Calculated properties

When monoclinic Sr₂ZrIrO₆ (No. 12) is calculated with AM05, the net magnetic moment is 0.0 μB per atom. When orthorhombic FeCoB₂ (No. 38) is calculated with DFT-LDA, the net magnetic moment is 0.2 μB per atom. We ran HSE06 hybrid DFT on Na2CoS2 (Ibam) (remark: doubtful: it relaxed to a cell whose proportions differ from the given one's by over 8%) and found that its net magnetic moment is 0.6 μB per atom. When Mn2AlAu (P4/mmm) (on the lattice of Mn2AlZn) is calculated with r2SCAN meta-GGA, the net magnetic moment is 1.7 μB per atom. When tetragonal CeCo₂Ga₂ (No. 139) is calculated with GGA-PBEsol, the net magnetic moment is 0.0 μB per atom. When cubic UPt₄Au (No. 216) is calculated with GGA-PBEsol, the net magnetic moment is 0.2 μB per atom. We ran r2SCAN meta-GGA on cubic Ni₇Si (No. 225) (under uniaxial strain of +2.4% in the [111] direction, other dimensions fixed) and found that its net magnetic moment is 0.5 μB per atom. When cubic TaFe (No. 221) (↑↑ spin arrangement) is calculated with WC, the net magnetic moment is 0.5 μB per atom. When orthorhombic MnCo₄Al₂Ga (No. 47) is calculated with GGA-PBEsol, the net magnetic moment is 0.5 μB per atom. We ran HSE06 hybrid DFT on Ce2AsCl2I (P4mm) and found that its net magnetic moment is 0.3 μB per atom. We ran GGA-PBEsol on tetragonal USb₂ (No. 129) (uniaxial [100] strain of +0.5%) and found that its net magnetic moment is 0.0 μB per atom. We ran v2-sregTM on monoclinic CrCo₂Te₄ (No. 12) and found that its net magnetic moment is 0.6 μB per atom. When Ru6Co4CuNi (P3m1) is calculated with r2SCAN meta-GGA, the net magnetic moment is 0.7 μB per atom. When Tl2CoSnTe4 (I-42m) is calculated with SOGGA, the net magnetic moment is 0.0 μB per atom. When rhombohedral MnAl₂HfO₆ (No. 146) is calculated with HSE06 hybrid DFT (remark: not the ground state), the net magnetic moment is 0.5 μB per atom. When CaNiF5 (Immm) is calculated with GGA-PBEsol (remark: doubtful: it relaxed to a cell whose proportions differ from the given one's by over 8%), the net magnetic moment is 0.0 μB per atom. When MnFe8Pd2Ni (Pmm2) (+2.4% uniaxial strain along [001]) is calculated with BEEF-vdW (remark: doubtful), the net magnetic moment is 1.4 μB per atom. We ran GGA-PBEsol on tetragonal Np₂Te₅ (No. 137) (uniaxial [110] strain of +0.5%) (remark: doubtful: the k-mesh, or the interpolation on it, may be too coarse) and found that its net magnetic moment is 0.9 μB per atom. When cubic TiMnCo₄ (No. 216) is calculated with DFT-LDA, the net magnetic moment is 1.3 μB per atom. We ran GGA-PBEsol on rhombohedral Fe₂CoPd₃Ni₂ (No. 160) (under 1.5 GPa pressure) and found that its net magnetic moment is 1.2 μB per atom. We ran rMS-RPBEl on rhombohedral VSeS (No. 166) (cell parameters taken from TaSeS) and found that its net magnetic moment is 0.3 μB per atom. We ran BEEF-vdW on monoclinic Sr₂CoB₂O₆ (No. 12) ((001)-plane biaxial strain: -1.5%) and found that its net magnetic moment is 0.3 μB per atom. We ran LDA+U on BaMnCO3F2 (P63/m) (spins ferromagnetic) and found that its net magnetic moment is 0.6 μB per atom. We ran optB86b-vdW on FeCoPd4Ni10 (C2/m) (+1% uniaxial strain along [010]) and found that its net magnetic moment is 0.7 μB per atom.